amorphous oxide of In and Ga in the atomic ratio 1:1, metal atom (of those within 4 Å) whose 1s level changes most at an O vacancy (charge +2) / LAK ΔSCF on r2SCAN geometries (remark: not checked against measurements; a learned potential made the glass; some sites include a lasting rearrangement of the glass) / 1-sigma scatter of the Ga 2p core-electron binding energy shift (ΔCEBE) across 11 sites where the atom concerned is gallium 0.47 eV
amorphous InGaZnO_x (In/Ga/Zn molar ratio 1/4/1), nearest metal to an H on metal at an O vacancy holding one H (charge -1; with two electrons trapped on metals) / LAK ΔSCF on r2SCAN geometries (remark: not checked against measurements; a learned potential made the glass; some sites may ionize in a larger cell; some sites include a lasting rearrangement of the glass; most sites are probably less stable than at charge +1) / 1-sigma scatter of the Ga 2p core-electron binding energy shift (ΔCEBE) across 19 sites where the atom concerned is gallium 0.30 eV / 1-sigma scatter of the Zn 2p core-electron binding energy shift (ΔCEBE) across 6 sites where the atom concerned is zinc 0.42 eV
amorphous In-Ga-Zn oxide (In:Ga:Zn = 1:2:1), nearest metal to an H on metal at an O vacancy holding two H (charge +2) / HSE06 ΔSCF on r2SCAN geometries (remark: not checked against measurements; a learned potential made the glass; some sites include a lasting rearrangement of the glass) / 1-sigma scatter of the Ga 2p core-electron binding energy shift (ΔCEBE) across 4 sites where the atom concerned is gallium 0.18 eV
amorphous oxide of In and Ga in the atomic ratio 3:1, metal atom (of those within 4 Å) whose 1s level changes most at interstitial H (charge +1) / LAK ΔSCF on r2SCAN geometries (remark: not checked against measurements; a learned potential made the glass; some sites aren't minima in HSE06; some sites include a lasting rearrangement of the glass) / 1-sigma scatter of the Ga 2p core-electron binding energy shift (ΔCEBE) across 8 sites where the atom concerned is gallium 0.23 eV